{"compound": "Ni2AuGa intermetallic", "space_group": "P4/mmm, #123", "method": "WC", "E_f [eV/atom]": -0.2}
{"compound": "Pt2SSe2Te", "space_group": "P3m1, #156", "method": "BEEF-vdW", "remark": "without LO-TO splitting", "maximum zone-center phonon frequency (no LO-TO splitting) [cm-1]": 277}